Computed values

According to B3LYP-D4/C-PCM, the combined attack of HF and H₃O⁺ on a Ti(OH)₂F-OTi(OH)₃ cluster representing TiO₂ with Ti–O bond rupture in aqueous medium (3 further explicit waters, etchant at 1 mol/L, its parts already together, a path on which the metal first binds the new group) (remark: this method missed its lab check; the metal has fewer neighbors than in many solids, so may react far more easily than its film; the metal may hold too few waters; ωB97M-V's barriers on metals are below measured ones; forms with a further bridge, which can be much lower, were left out) has a free-energy increase ΔG at 25 °C between the two states identified by ωB97M-V as setting the barrier of 51.6 kJ/mol.
At the B3LYP-D4/C-PCM level, aqueous-phase Si–C bond cleavage by H2O in Si(OH)₂F-CH₂SiH₃ (SiC or SiCO cluster model) (3 further explicit waters, in pure water, associative path) (remark: this method missed its lab check) shows a free-energy increase ΔG at 25 °C between the two states identified by ωB97M-V as setting the barrier of 186.7 kJ/mol.
According to B3LYP-D4/C-PCM, the aqueous SiF₃-OSiF₃ + HF reaction (Si–O cleavage, SiO₂ cluster model) (3 further explicit waters, etchant at 1 mol/L, associative path) (remark: this method missed its lab check) has a free-energy increase ΔG at 25 °C between the two states identified by ωB97M-V as setting the barrier of 17.0 kJ/mol.
According to B3LYP-D4/C-PCM, the aqueous oxidation of the Si-Sb bond of SiH2(OH)-SbH2 (a cluster model of antimony-doped silicon) by HO2⁻ (3 further explicit waters, etchant at 1 mol/L, multistep oxidation) (remark: this method missed its lab check) has a free-energy increase ΔG at 25 °C between the two states identified by ωB97M-V as setting the barrier of 43.4 kJ/mol.
At the B3LYP-D4/C-PCM level, the scission of the Si-N bond of Si(OH)₃-NHSiF₃ (a Si3N4 model cluster) by OH⁻ in aqueous solution (3 further explicit waters, etchant at 1 mol/L, associative path) (remark: this method missed its lab check; a lower path may exist; ωB97M-V's Si-N barriers are far below those from measured etch rates) shows a free-energy increase ΔG at 25 °C between the two states identified by ωB97M-V as setting the barrier of 99.5 kJ/mol.
According to B3LYP-D4/C-PCM, the aqueous cleavage of the Hf-O bond of Hf(OH)3-OTi(OH)3 (a cluster model of doped or mixed HfO2) by OH⁻ (3 further explicit waters, etchant at 1 mol/L, hydrolysis) (remark: this method missed its lab check; the metal has fewer neighbors than in many solids, so may react far more easily than its film; the metal may hold too few waters; ωB97M-V's barriers on metals are below measured ones; forms with a further bridge, which can be much lower, were left out) has a free-energy increase ΔG at 25 °C between the two states identified by ωB97M-V as setting the barrier of 58.9 kJ/mol.
At the B3LYP-D4/C-PCM level, the aqueous cleavage of the Ge-Ge bond of GeH3-GeH3 (a cluster model of germanium) by OH⁻ (3 further explicit waters, etchant at 1 mol/L, direct path with no adduct) (remark: this method missed its lab check; ωB97M-V's barriers for Ge and SiGe are far above those from measured etch rates) shows a free-energy increase ΔG at 25 °C between the two states identified by ωB97M-V as setting the barrier of 106.2 kJ/mol.
According to B3LYP-D4/C-PCM, SiH(SiH₃)₂-H + H2O (aqueous Si–H cleavage, NH₃-assisted, Si cluster model) (3 further explicit waters, etchant at 1 mol/L, associative path) (remark: this method missed its lab check) has a free-energy increase ΔG at 25 °C between the two states identified by ωB97M-V as setting the barrier of 100.9 kJ/mol.
At the B3LYP-D4/C-PCM level, the aqueous cleavage of the Ge-Ge bond of GeH2(OH)-GeH3 (a cluster model of germanium) by F⁻ (3 further explicit waters, etchant at 1 mol/L, associative path) (remark: this method missed its lab check; ωB97M-V's barriers for Ge and SiGe are far above those from measured etch rates) shows a free-energy increase ΔG at 25 °C between the two states identified by ωB97M-V as setting the barrier of 138.9 kJ/mol.
At the B3LYP-D4/C-PCM level, Sn(OH)₃–OSn(OH)₃ + H2O (aqueous Sn–O cleavage, SnO₂ cluster model) (2 further explicit waters, in pure water, hydrolysis) (remark: this method missed its lab check; rough, as its top isn't a saddle; the metal has fewer neighbors than in many solids, so may react far more easily than its film; the metal may hold too few waters; ωB97M-V's barriers on metals are below measured ones; forms with a further bridge, which can be much lower, were left out) shows a free-energy increase ΔG at 25 °C between the two states identified by ωB97M-V as setting the barrier of 35.6 kJ/mol.
According to B3LYP-D4/C-PCM, the aqueous cleavage of the Si-Si bond of Si(BH3⁻)(SiH3)(OH)-SiH3 (a cluster model of silicon with boron) by HF (3 further explicit waters, etchant at 1 mol/L, direct path with no adduct) (remark: this method missed its lab check) has a free-energy increase ΔG at 25 °C between the two states identified by ωB97M-V as setting the barrier of 112.2 kJ/mol.
According to B3LYP-D4/C-PCM, the aqueous cleavage of the Si-O bond of Si(CH(CH3)2)(OH)2-OSiH3 (a cluster model of a low-k film or a silane's monolayer) by F⁻ (3 further explicit waters, etchant at 1 mol/L, associative path) (remark: this method missed its lab check) has a free-energy increase ΔG at 25 °C between the two states identified by ωB97M-V as setting the barrier of 87.4 kJ/mol.
According to B3LYP-D4/C-PCM, acid hydrolysis of the Si–C bond in the low-k organosilicate cluster model Si(CH₃)₃-CH₃ by aqueous H₃O⁺ (3 further explicit waters, etchant at 1 mol/L, dissociative path) (remark: this method missed its lab check; probably too high, as the hydronium must stay beside the bond) has a free-energy increase ΔG at 25 °C between the two states identified by ωB97M-V as setting the barrier of 159.0 kJ/mol.
At the B3LYP-D4/C-PCM level, the oxidation of the Si–Si bond in the silicon cluster model SiH₂(OH)-SiH₂OH by HO₂⁻ in aqueous solution (3 further explicit waters, etchant at 1 mol/L, multistep oxidation) (remark: this method missed its lab check) shows a free-energy increase ΔG at 25 °C between the two states identified by ωB97M-V as setting the barrier of 42.5 kJ/mol.
At the B3LYP-D4/C-PCM level, the aqueous VO(OH)₂-OVO(OH)₂ + HF reaction (V–O cleavage, V₂O₅ cluster model) (3 further explicit waters, etchant at 1 mol/L, a path on which the metal first binds the new group) (remark: this method missed its lab check; the metal has fewer neighbors than in many solids, so may react far more easily than its film; the metal may hold too few waters; ωB97M-V's barriers on metals are below measured ones; forms with a further bridge, which can be much lower, were left out) shows a free-energy increase ΔG at 25 °C between the two states identified by ωB97M-V as setting the barrier of 39.5 kJ/mol.
At the B3LYP-D4/C-PCM level, the aqueous cleavage of the In-O bond of In(OH)F(H2O)-OIn(OH)2(H2O) (a cluster model of In2O3) by HF with H3O⁺ (3 further explicit waters, etchant at 1 mol/L, its parts already together, a path on which the metal first binds the new group) (remark: this method missed its lab check; the metal has fewer neighbors than in many solids, so may react far more easily than its film; the metal may hold too few waters; ωB97M-V's barriers on metals are below measured ones; forms with a further bridge, which can be much lower, were left out) shows a free-energy increase ΔG at 25 °C between the two states identified by ωB97M-V as setting the barrier of 39.1 kJ/mol.
At the B3LYP-D4/C-PCM level, Ti–N bond scission in TiF₃-NH₂ (oxidized Ti nitride surface cluster) by aqueous HF in the presence of H₃O⁺ (3 further explicit waters, etchant at 1 mol/L, its parts already together, a path on which the metal first binds the new group) (remark: this method missed its lab check; the metal has fewer neighbors than in many solids, so may react far more easily than its film; the metal may hold too few waters; ωB97M-V's barriers on metals are below measured ones) shows a free-energy increase ΔG at 25 °C between the two states identified by ωB97M-V as setting the barrier of 60.2 kJ/mol.
At the B3LYP-D4/C-PCM level, the aqueous cleavage of the Si-N bond of SiF-NH at a corner of the cage Si4(NH)6, whose other corners bear H (a cluster model of silicon nitride) by acid hydrolysis with H3O⁺ (3 further explicit waters, etchant at 1 mol/L, associative path) (remark: this method missed its lab check; ωB97M-V's Si-N barriers are far below those from measured etch rates) shows a free-energy increase ΔG at 25 °C between the two states identified by ωB97M-V as setting the barrier of 8.1 kJ/mol.
At the B3LYP-D4/C-PCM level, breaking of the Si–O bond in the SiO₂ model compound SiF₃-OSi(OH)₃ by HF combined with HCl under aqueous conditions (3 further explicit waters, etchant at 1 mol/L, its parts already together, associative path) (remark: this method missed its lab check) shows a free-energy increase ΔG at 25 °C between the two states identified by ωB97M-V as setting the barrier of 29.3 kJ/mol.
According to B3LYP-D4/C-PCM, the hydrolysis of the Si–H bond of the silicon cluster model Si(SiH₃)₂F-H in water (3 further explicit waters, in pure water, associative path) (remark: this method missed its lab check) has a free-energy increase ΔG at 25 °C between the two states identified by ωB97M-V as setting the barrier of 81.9 kJ/mol.
According to B3LYP-D4/C-PCM, the aqueous GeH(SiH₃)(OH)-SiH₃ + HF₂⁻ reaction (Ge–Si cleavage, SiGe cluster model) (3 further explicit waters, etchant at 1 mol/L, direct path with no adduct) (remark: this method missed its lab check; ωB97M-V's barriers for Ge and SiGe are far above those from measured etch rates) has a free-energy increase ΔG at 25 °C between the two states identified by ωB97M-V as setting the barrier of 158.0 kJ/mol.
According to B3LYP-D4/C-PCM, hydrolysis of the Si–O bond in Si(OH)₃-OHf(OH)₃ (hafnium silicate cluster model) by water in aqueous solution (3 further explicit waters, in pure water, associative path) (remark: this method missed its lab check; the metal has fewer neighbors than in many solids, so may react far more easily than its film; the metal may hold too few waters; forms with a further bridge, which can be much lower, were left out) has a free-energy increase ΔG at 25 °C between the two states identified by ωB97M-V as setting the barrier of 92.8 kJ/mol.
According to B3LYP-D4/C-PCM, H₃O⁺-mediated hydrolysis of the Si–C bond of the SiC or SiCO model cluster Si(OH)₃-CH₂SiH₃ in water (no further explicit waters, etchant at 1 mol/L, direct path with no adduct) (remark: this method missed its lab check; with so few waters the separated reactants lie too high, so the etchant seems too reactive) has a free-energy increase ΔG at 25 °C between the two states identified by ωB97M-V as setting the barrier of 130.6 kJ/mol.
According to B3LYP-D4/C-PCM, the aqueous Ga(OH)₂(H₂O)-AsH₂ + H₃PO₄ reaction (Ga–As cleavage, GaAs cluster model) (4 further explicit waters, etchant at 1 mol/L, a path on which the metal first binds the new group) (remark: this method missed its lab check; the metal has fewer neighbors than in many solids, so may react far more easily than its film; the metal may hold too few waters; ωB97M-V's barriers on metals are below measured ones) has a free-energy increase ΔG at 25 °C between the two states identified by ωB97M-V as setting the barrier of 68.0 kJ/mol.
According to B3LYP-D4/C-PCM, the aqueous cleavage of the Si-N bond of SiF3-N(SiH3)2 (a cluster model of silicon nitride) by water (helped by NH4⁺) (3 further explicit waters, etchant at 1 mol/L, associative path) (remark: this method missed its lab check; ωB97M-V's Si-N barriers are far below those from measured etch rates) has a free-energy increase ΔG at 25 °C between the two states identified by ωB97M-V as setting the barrier of 39.1 kJ/mol.
According to B3LYP-D4/C-PCM, the Si-O bond-breaking step in wet etching of low-k OSG (modeled by the Si(CH₃)₃-OH cluster) by HF plus H₃O⁺ in water (3 further explicit waters, etchant at 1 mol/L, its parts already together, direct path with no adduct) (remark: this method missed its lab check) has a free-energy increase ΔG at 25 °C between the two states identified by ωB97M-V as setting the barrier of 66.3 kJ/mol.
At the B3LYP-D4/C-PCM level, the aqueous cleavage of the Ga-N bond of Ga(OH)2(H2O)-NHGa(OH)2(H2O) (a cluster model of GaN) by HF2⁻ with NH4⁺ (3 further explicit waters, etchant at 1 mol/L, its parts already together, a path on which the metal first binds the new group) (remark: this method missed its lab check; the metal has fewer neighbors than in many solids, so may react far more easily than its film; the metal may hold too few waters; ωB97M-V's barriers on metals are below measured ones; forms with a further bridge, which can be much lower, were left out) shows a free-energy increase ΔG at 25 °C between the two states identified by ωB97M-V as setting the barrier of 55.3 kJ/mol.
At the B3LYP-D4/C-PCM level, aqueous-phase Hf–O bond scission in the HfO₂ cluster model Hf(OH)₃-OHf(OH)₃ by HO₂⁻ without O–O cleavage in the anion (3 further explicit waters, etchant at 1 mol/L, a path on which the metal first binds the new group) (remark: this method missed its lab check; the metal has fewer neighbors than in many solids, so may react far more easily than its film; the metal may hold too few waters; ωB97M-V's barriers on metals are below measured ones; forms with a further bridge, which can be much lower, were left out) shows a free-energy increase ΔG at 25 °C between the two states identified by ωB97M-V as setting the barrier of 48.9 kJ/mol.
At the B3LYP-D4/C-PCM level, the Si(GeH₃)₃-H + HO₂⁻ reaction (Si-H oxidation in water, cluster model of SiGe) (3 further explicit waters, etchant at 1 mol/L, multistep oxidation) (remark: this method missed its lab check) shows a free-energy increase ΔG at 25 °C between the two states identified by ωB97M-V as setting the barrier of 87.2 kJ/mol.
According to B3LYP-D4/C-PCM, the reaction of H₃O⁺(aq) with the SiCN model cluster Si(CH₃)₃-NHSiH₃ that hydrolyzes the Si–N bond (3 further explicit waters, etchant at 1 mol/L, associative path) (remark: this method missed its lab check; ωB97M-V's Si-N barriers are far below those from measured etch rates) has a free-energy increase ΔG at 25 °C between the two states identified by ωB97M-V as setting the barrier of 44.0 kJ/mol.
At the B3LYP-D4/C-PCM level, Si–H bond scission by HF(aq) in the Si(GeH₃)₂F–H cluster model of SiGe (3 further explicit waters, etchant at 1 mol/L, associative path) (remark: this method missed its lab check) shows a free-energy increase ΔG at 25 °C between the two states identified by ωB97M-V as setting the barrier of 76.8 kJ/mol.
According to B3LYP-D4/C-PCM, the aqueous cleavage of the Si-O bond of SiF3-OSiH3 (a cluster model of SiO2) by water (helped by HF) (3 further explicit waters, etchant at 1 mol/L, associative path) (remark: this method missed its lab check) has a free-energy increase ΔG at 25 °C between the two states identified by ωB97M-V as setting the barrier of 46.2 kJ/mol.